First-principles data

When a (110)-oriented IrTi3 surface (Fm-3m, cubic) (11.0 Å film) is calculated with rMS-RPBEl, the E_vac − E_F is 4.11 eV. When a (110)-oriented Ir5Ru surface (P4/mmm, tetragonal) (3.8 Å film) is calculated with GGA-PBEsol, the E_vac − E_F is 5.71 eV. We ran WC on a (100)-oriented Zn3AuCa surface (I4mm, tetragonal) (4.1 Å film) and found that its E_vac − E_F is 3.01 eV. We ran HSE06 hybrid DFT on a (100)-oriented Ni8Co4Fe surface (C2/m, monoclinic) (3.9 Å film) and found that its E_vac − E_F is 3.97 eV. We ran GGA-PBEsol on the (100) surface of FeCoPtNi (I-4m2) (3.7 Å film) and found that its E_vac − E_F is 4.95 eV. When the (110) surface of Ti2CrCo (Fm-3m) (4.2 Å film) is calculated with vdW-DF-C09, the E_vac − E_F is 3.90 eV. When a (110)-oriented InIrZrMg surface (F-43m, cubic) (9.3 Å film) is calculated with DFT-LDA, the E_vac − E_F is 3.54 eV. We ran r2SCAN+SOC on a N_S center (site 1 of 3) in a sheet of WTaS3Se (1 in 18) (remark: doubtful) and found that its E_vac − E_F is 5.68 eV. When a (010)-oriented SnPb5S6 surface (C2/m, monoclinic) (6.2 Å film) is calculated with GGA-PBEsol (remark: doubtful), the E_vac − E_F is 3.82 eV. We ran GGA-PBEsol on a (100)-oriented Ni2HfB2 surface (I4/mmm, tetragonal) (5.1 Å film) and found that its E_vac − E_F is 4.53 eV. We ran DFT-LDA on a (001)-oriented PdRa2O3 surface (Immm, orthorhombic) (13.5 Å film) and found that its E_vac − E_F is 2.35 eV. When a (001)-oriented film of CoLaGe2 (about 8 Å thick, with Cu for the outermost Co) is calculated with HSE06 hybrid DFT, the E_vac − E_F is 3.92 eV. When the (110) surface of C49 TiSi2 (Cmcm) (13.6 Å film) is calculated with HSE12s, the E_vac − E_F is 3.31 eV. Experimentally, TiSi2 (Fddd) has a work function of 4 eV. We ran r2SCAN meta-GGA on a (100) film of BaCaZn (about 14 Å thick (on the ordered crystal's own axes), with Mg for the outermost Ca) and found that its E_vac − E_F is 2.69 eV. When a (101)-oriented ZnFe4Hf5 surface (P4/mmm, tetragonal) (12.2 Å film) is calculated with HSE06 hybrid DFT, the E_vac − E_F is 3.90 eV. We ran DFT-LDA on a (11-20)-oriented MoNb2ZrN4 surface (P3m1, trigonal) (6.0 Å film) and found that its E_vac − E_F is 3.58 eV. We ran BEEF-vdW on a (11-20)-oriented O3-type TiNaS2 surface (13.9 Å film) and found that its E_vac − E_F is 3.90 eV. We ran r2SCAN+rVV10 on a (10-10)-oriented CoLa2Ba surface (P-3m1, trigonal) (10.5 Å film) and found that its E_vac − E_F is 2.44 eV. We ran HISS on a (101)-oriented film of IrNb (about 9 Å thick, with Mn for the outermost Nb) and found that its E_vac − E_F is 4.31 eV. When a (110)-oriented AlRh4 surface (I4/m, tetragonal) (8.4 Å film) is calculated with HISS, the E_vac − E_F is 4.66 eV. We ran HSE06 hybrid DFT on a (010)-oriented Ga2CrSb2 surface (Ibam, orthorhombic) (5.8 Å film) (remark: doubtful) and found that its E_vac − E_F is 4.46 eV. We ran HISS on a (110)-oriented MnMoSc2 surface (P4mm, tetragonal) (8.5 Å film) and found that its E_vac − E_F is 3.67 eV. We ran GGA-PBEsol on a (10-10)-oriented film of AlCu2Ba (about 7 Å thick (on the ordered crystal's own axes), with Co for the outermost Cu) and found that its E_vac − E_F is 3.07 eV. When a (10-11) film of Cr8Ru5 (about 8 Å thick, with Fe for the outermost Cr) is calculated with r2SCAN meta-GGA (remark: doubtful), the E_vac − E_F is 4.39 eV. When a V_I^0 center in a sheet of CuI (36-atom cell) is calculated with GGA-PBEsol (remark: doubtful), the E_vac − E_F is 4.86 eV. We ran HSE06 hybrid DFT on the (101) surface of BaY4In5 (P4/mmm) (11.1 Å film) and found that its E_vac − E_F is 3.21 eV. When a (110)-oriented ZnRu2W surface (P4/mmm, tetragonal) (8.6 Å film) is calculated with GGA-PBEsol, the E_vac − E_F is 5.00 eV. When a (001)-oriented Y2LaMg2 surface (Cmcm, orthorhombic) (5.5 Å film) is calculated with HSE06 hybrid DFT, the E_vac − E_F is 3.31 eV. When a (110)-oriented film of Al2Ca4N (about 8 Å thick (on the ordered crystal's own axes), with Ba for the outermost Ca) is calculated with r2SCAN meta-GGA, the E_vac − E_F is 2.14 eV. We ran HSE06 hybrid DFT on a (010)-oriented Pt2BaAsSb surface (P21/m, monoclinic) (6.9 Å film) (remark: doubtful: the cell's symmetry or starting geometry may have kept it from a lower structure) and found that its E_vac − E_F is 3.64 eV. We ran r2SCAN meta-GGA on a (11-20)-oriented Ga2NbZr3C2 surface (P3m1, trigonal) (8.1 Å film) and found that its E_vac − E_F is 2.98 eV. When the (110) surface of Mg2ScZn (P4mm) (4.4 Å film) is calculated with GGA-PBEsol, the E_vac − E_F is 3.46 eV.